B diffusing along the Rh(111)/TiN(111) CSL interface (N termination) (matched at 16:13 surface cells, rotated by 13.9°, TiN strained by -0.4% and -0.4%) was studied in r2SCAN meta-GGA (remark: this method missed its lab check; an idealized interface), where its energy of the segregated solute minus that at its most stable site in bulk Rh equals -0.16 eV.
Within RPBE, Ni at the Σ3 (112)[1-10] symmetric tilt grain boundary in fcc Rh (1.41 solute atoms per nm²) (remark: the same calculation in r2SCAN missed its lab check) is found to have a lowest segregation energy E_seg,min with respect to the most stable solute site in bulk Rh (negative if bound) of -0.14 eV.